With DFT (PBEsol), we obtain for NiAl3 (nickel trialuminide) [Cmcm] an atomic volume of 14.4 Å³ per atom.